{"formula": "low-density amorphous InGaZnO4 (4.75 g/cm³)", "case": "O atom (bonded to 1 In, 1 Ga and 1 Zn; 2.74 Å from the defect) at interstitial H (charge +1; as a hydroxyl; nearest metals In at 2.5 Å, In at 2.6 Å, In at 2.7 Å, Zn at 2.9 Å and Ga at 3.2 Å)", "xc": "r²SCAN", "remark": "such values missed their lab check; a learned potential made the glass", "¹⁷O quadrupole coupling constant (C_Q) [MHz]": 5.47, "EFG asymmetry parameter η": 0.54}